DFT results

| Compound | Symmetry | System | Theory | Si magnetic moment at the saddle point [μB] | Transition-state relaxation volume [Å^3] | d_min(Si-Ti) at the TS [Å] |
|---|---|---|---|---|---|---|
| Ti | P63/mmc | Si migration by the interstitial mechanism | r2SCAN | 0.0 | 15.4 | 2.41 |